Computed values

Crystal, System, Functional, Si-F distance at the transition state (a bond that the reaction forms) [Å], O-H distance at the transition state (a bond that the reaction forms) [Å], H-H distance at the transition state (a bond that the reaction forms) [Å], Scissile F–H bond length in the transition structure [angstrom], Scissile O–H bond length in the transition structure [angstrom], Scissile Si–H bond length in the transition structure [angstrom]
H-covered Si(110) with one adatom bound to each topmost Si, "etch step (*Si)(*SiH)2SiH + HF(g) + H2O(g) → (*Si)(*SiH)2SiF + H2(g) + H2O(g) (HF replacing H, with H2O as the proton's relay), in-plane cell area of 1.25 nm²", r²SCAN+rVV10, 1.79, 1.00, 1.09, 1.62, 1.16, 1.63